DFT results

orthorhombic BrLuS [Pmmn, #59], positive charge carriers (holes) by r2SCAN with spin–orbit coupling => maximum power factor per unit relaxation time (PF/τ) for Seebeck magnitudes ≥ 100 μV/K at room temperature 6.1 ×10¹⁰ W/(m K² s)
AgVTeO6 [P-31c], electrons by HSE06 with spin–orbit coupling => peak thermoelectric power factor per relaxation time at room temperature 7.9 ×10¹⁰ W/(m K² s), peak thermoelectric power factor per relaxation time at 600 K 17 ×10¹⁰ W/(m K² s), peak thermoelectric power factor per relaxation time at 900 K 23 ×10¹⁰ W/(m K² s)
monoclinic AsFHfO4 [C2/m, #12], positive charge carriers (holes) by r2SCAN with spin–orbit coupling (remark: The holes are so heavy that they may hop rather than move in bands, which the calculation assumes) => peak thermoelectric power factor per relaxation time at room temperature 15 ×10¹⁰ W/(m K² s), peak thermoelectric power factor per relaxation time at 600 K 17 ×10¹⁰ W/(m K² s), peak thermoelectric power factor per relaxation time at 900 K 17 ×10¹⁰ W/(m K² s)
Ag2SnTe2Se [Cmc21], electrons by HSE06 with spin–orbit coupling => peak thermoelectric power factor per relaxation time at room temperature 3.9 ×10¹⁰ W/(m K² s), peak thermoelectric power factor per relaxation time at 600 K 9.8 ×10¹⁰ W/(m K² s), peak thermoelectric power factor per relaxation time at 900 K 12 ×10¹⁰ W/(m K² s)